DFT results

Crystal, Symmetry, System, Functional, Remark, Result
ferroelectric LiNbO3, No. 161, nickel replacing niobium (Ni(Nb)), r²SCAN, -, N_unpaired (q = +2) 1; N_unpaired (q = +1) 0.0; N_unpaired (q = -1) 0.0; N_unpaired (q = -2) 1; N_unpaired (q = -3) 2
monoclinic HfO2, P21/c, Ir on Hf's site, r²SCAN, the spin is unsure, N_unpaired (q = -5) 0.0
2H-MoSe2, -, barium replacing molybdenum (Ba(Mo)), r²SCAN+rVV10, the spin is unsure, N_unpaired (q = +1) 1; Ba local moment for q = +1 (PAW sphere) 0.02 Bohr magnetons
HfSiO4, I41/amd, interstitial Au, r²SCAN, the spin is unsure; a lower state may be missing, N_unpaired (q = +3) 0.0; N_unpaired (q = +2) 1; N_unpaired (q = +1) 0.0; N_unpaired (q = -1) 0.0; Au local moment for q = +2 (PAW sphere) 0.44 Bohr magnetons
hexagonal La2O3, -, zinc in an interstitial position (Zn(i)), r²SCAN, the spin is unsure; a lower state may be missing, N_unpaired (q = -1) 1; Zn local moment for q = -1 (PAW sphere) 0.12 Bohr magnetons
GaAl3P4, P-43m, "Ba on Ga's site, an ordered alloy", r²SCAN, the spin is unsure, N_unpaired (q = 0) 1; N_unpaired (q = -1) 0.0; Ba local moment for q = 0 (PAW sphere) 0.04 Bohr magnetons
HfZrO4, Cmmm, Ca on Hf's site, r²SCAN, -, N_unpaired (q = -1) 1; N_unpaired (q = -2) 0.0
ordered Mg0.125Zn0.875Se, No. 216, "zirconium replacing zinc (Zr(Zn)), chemically ordered alloy, 4b site, 4 Se neighbors, mean bond length 2.47 Å", r²SCAN, the spin is unsure, N_unpaired (q = +2) 0.0; N_unpaired (q = +1) 1; N_unpaired (q = 0) 2; Zr local moment for q = +1 (PAW sphere) 0.67 Bohr magnetons; Zr local moment for q = 0 (PAW sphere) 1.19 Bohr magnetons
zircon-type ZrSiO4, -, carbon replacing silicon (C(Si)), r²SCAN, -, N_unpaired (q = +2) 0.0; N_unpaired (q = +1) 1; N_unpaired (q = 0) 0.0
ordered Mg0.25Zn0.75Se, No. 215, "silicon replacing magnesium (Si(Mg)), atomically ordered alloy", r²SCAN, -, N_unpaired (q = +2) 0.0; N_unpaired (q = +1) 1; N_unpaired (q = 0) 0.0